| crystal | symmetry | case | theory | density of states within about 0.2 eV of the Fermi level [states/eV per atom] |
|---|---|---|---|---|
| Si5GeC4 | Imm2 | +1% uniaxial strain along [100] | LAK | 0.068 |
| ZrTiPd2Si4 | Pm | -1.5% biaxial strain in the (001) plane | LDA | 0.445 |